Q: What does hybrid DFT (HSE06) give for Au on Si's site next to B on Si's site in diamond cubic Si [Fd-3m] (charge +1, spin 1/2, about C3v symmetry, nucleus: Si with 4 Si at 2.35 to 2.39 Å, 3.61 Å from the atom with the most spin, mean of 3 alike) (remark: sensitive to the k-mesh)?
A: The net spin within the atom's Voronoi cell is 0.046 electrons, the s-orbital spin population in the atom's PAW sphere is 0.004 electrons, the PAW-sphere p spin population of the atom is 0.019 electrons and the d-projected spin magnetization within the atom's PAW sphere is 0.001 electrons.